## Na₃SbSe₃ (P2₁3), neutral missing sodium atom (VNa), site 4a at 0.08 0.08 0.08, Na-rich
r2SCAN+rVV10 results
unrelaxed formation energy: 3.13 eV